When AlCl3 adsorbed on 4H-SiC(0001), with one H on each top Si atom (coverage 1.02 per nm², intact) is calculated with r2SCAN+rVV10, the minimum Al-H distance between adsorbate Al and surface H is 2.05 Å and the largest change in Al-Cl bond length on adsorption is 0.018 Å.